Calculations on a Si interstitial defect (Si(i)) in monoclinic As2Se3 (space group P2_1/c) with r2SCAN+rVV10 with HSE06 band edges (remark: a further charge may be stable; a lower state may be missing) yield a maximum stable charge state of 2 e and a lowest stable charge state of 0.00 e.
With r2SCAN with HSE06 band edges, we obtain for a Ti interstitial defect (Ti(i)) in ordered Hf0.5Zr0.5O2 (space group P-1) (atomically ordered alloy) (remark: a lower state may be missing; a further charge may be stable) a maximum stable charge state of 4 e and a lowest stable charge state of 0.00 e.
With dielectric-dependent range-separated hybrid r2SCAN, we obtain for Se-substitutional C in freestanding ML GaSe a highest stable charge state of 1 e and a most negative stable charge state of -1 e.
Calculations on interstitial Cr in In4AsP3 (space group P-43m) (an ordered alloy) with HSE06 (remark: a lower state may be missing; a charge may not be stable; a further charge may be stable; this method missed its lab check) yield a maximum stable charge state of 2 e.
With r2SCAN with HSE06 band edges, we obtain for Y on C's site in 4H-SiC (space group P63mc) (on the 2a site with 4 Si neighbours at a mean 1.89 Å) (remark: a further charge may be stable; a charge may not be stable; this method missed its lab check) a maximum stable charge state of 5 e.
With DD-RSH-CAM, we obtain for As on O's site in ZrO2 (space group Pca21) (on the 4a site with 3 Zr + 1 O neighbours at a mean 2.23 Å) (remark: a further charge may be stable; this method missed its lab check) a maximum stable charge state of 5 e and a lowest stable charge state of -1 e.
Calculations on interstitial Ru in ScAl7N8 (space group Cm) (an ordered alloy) with r2SCAN with HSE06 band edges (remark: a lower state may be missing) yield a maximum stable charge state of 3 e and a lowest stable charge state of -2 e.
Calculations on Ni on the Ti site (Ni(Ti)) in cubic SrTiO3 (space group Pm-3m) with r2SCAN with HSE06 band edges (remark: a further charge may be stable; this method missed its lab check) yield a maximum stable charge state of 0.00 e and a lowest stable charge state of -2 e.
With DD-RSH-CAM, we obtain for F on the P site (F(P)) in ZB InP (remark: a lower state may be missing) a maximum stable charge state of 2 e.
With DD-RSH-CAM, we obtain for Y on the Ce site (Y(Ce)) in ceria (CeO2) (remark: this method missed its lab check) a maximum stable charge state of 3 e and a lowest stable charge state of -1 e.
Calculations on a Cr interstitial defect (Cr(i)) in tetragonal PbTiO3 with HSE06 (remark: a lower state may be missing; a further charge may be stable; a charge may not be stable; this method missed its lab check) yield a maximum stable charge state of 6 e.
Calculations on Na on the Al site (Na(Al)) in ordered In0.125Al0.875N (space group Cm) (alloy with ordered site occupancy, 2a crystallographic site with 4 adjacent nitrogen atoms, 1.91 Å away on average) with r2SCAN with HSE06 band edges (remark: a further charge may be stable) yield a maximum stable charge state of 0.00 e and a lowest stable charge state of -2 e.
With r2SCAN+rVV10 with HSE06 band edges, we obtain for P on Sn's site in alpha-SnO (space group P4/nmm) (remark: this method missed its lab check) a maximum stable charge state of 1 e and a lowest stable charge state of 0.00 e.
Calculations on Cu on the Cd site (Cu(Cd)) in cubic CdS (space group F-43m) with DD-RSH-CAM (remark: a further charge may be stable; this method missed its lab check) yield a maximum stable charge state of 0.00 e and a lowest stable charge state of -1 e.
Calculations on La on the Al site (La(Al)) in corundum (Al2O3) with DD-RSH-CAM yield a maximum stable charge state of 4 e and a lowest stable charge state of 0.00 e.
With r2SCAN with HSE06 band edges, we obtain for Ba on the Y site (Ba(Y)) in C-type Y2O3 (Wyckoff 8a site, 6-fold coordinated by O, mean neighbour distance 2.28 Å) (remark: a further charge may be stable; this method missed its lab check) a maximum stable charge state of 0.00 e and a lowest stable charge state of -1 e.
With HSE06, we obtain for interstitial Li in α-As2Te3 (space group C2/m) (remark: a lower state may be missing; this method missed its lab check) a maximum stable charge state of 1 e and a lowest stable charge state of 0.00 e.
Calculations on a substitutional Gd dopant (Gd(C)) in C (space group Fd-3m) with DD-RSH-CAM (remark: this method missed its lab check) yield a maximum stable charge state of 2 e and a lowest stable charge state of -1 e.
With r2SCAN with HSE06 band edges, we obtain for interstitial Mg in wurtzite AlN (space group P63mc) (remark: a further charge may be stable; a lower state may be missing; a charge may not be stable) a maximum stable charge state of 2 e and a lowest stable charge state of 0.00 e.
Calculations on an Al interstitial defect (Al(i)) in zinc-blende BP (space group F-43m) with r2SCAN with HSE06 band edges (remark: a lower state may be missing) yield a maximum stable charge state of 3 e and a lowest stable charge state of 0.00 e.
Calculations on Ga on the Sb site (Ga(Sb)) in orthorhombic Sb2Se3 (Wyckoff position 4c, coordinated by 5 Se at an average distance of 2.84 Å) with DD-RSH-CAM (remark: a further charge may be stable; a charge may not be stable) yield a maximum stable charge state of 0.00 e.
With HSE06, we obtain for a Co interstitial defect (Co(i)) in c-Si (remark: a lower state may be missing; this method missed its lab check) a maximum stable charge state of 1 e and a lowest stable charge state of 0.00 e.
Calculations on Ca on the B site (Ca(B)) in h-BN with r2SCAN+rVV10 with HSE06 band edges (remark: this method missed its lab check) yield a maximum stable charge state of 1 e and a lowest stable charge state of -1 e.
Calculations on interstitial C in 1T-HfS2 (space group P-3m1) with DD-RSH-CAM (remark: a lower state may be missing; a further charge may be stable; this method missed its lab check) yield a maximum stable charge state of 4 e and a lowest stable charge state of -2 e.